Calculated properties

crystal & system & method & remark & O 1s binding energy (referenced to the vacuum level of the adsorbate-free surface, calibrated to one measured line) [eV] & O 1s binding energy shift relative to the substrate peak [eV] & O 1s initial-state shift vs. the substrate line [eV] & final-state term of ΔE_B(O 1s) relative to the substrate peak [eV] \\
\hline
OH-terminated α-cristobalite SiO2(101) bearing 4.9 single Si–OH groups per square nanometer & O atom (in ClH2OSi; bonded to H and Si; accepting an H bond from O, donating an H bond to O) of the adsorbed product of the step O-SiHCl2* + H2O → O-SiHCl(OH)* + HCl (earlier: SiHCl3 binds at O-H and loses Cl as HCl), coverage 0.61 per nm² & r2SCAN ΔSCF on r2SCAN+rVV10 geometries & its lab check passed, but had no case like this; the product may have lower forms & 538.46 & 0.49 & 0.12 & 0.37 \\